DFT results

formula; case; functional; remark; initial-state O 1s core-level binding energy shift relative to the O average in the defect-free film [eV]; initial-state O 1s core-level shift (CLS) from the same atom's binding energy in the pristine structure [eV]
amorphous InGaZnO4 quenched at 270 K/ps; "O atom (bonded to 2 In and 2 Zn; 3.35 Å from the defect) at an O vacancy (charge +2; the missing O was bonded to 1 Ga and 2 Zn; nearest metals Zn at 2.2 Å, Zn at 2.4 Å, Ga at 2.5 Å, Ga at 2.7 Å and Ga at 2.7 Å)"; r²SCAN; "not checked against measurements; a learned potential made the glass; includes a lasting rearrangement of the glass; without the cell's charged background, about 0.2 eV higher per unit of positive charge; with the core hole its sign may differ"; -0.03; 0.26